At the EAM (force field) level, Mo<sub>4</sub>TaTi (space group No. 10) (-1.5% equibiaxial strain in (001)) shows an atomic volume of 16 Å³ per atom.
At the PBE+D3 level, SiO2 (space group I4/mmm) (at 3 GPa) (remark: doubtful) shows a hole effective mass (harmonic mean over directions) of 1.995 m₀.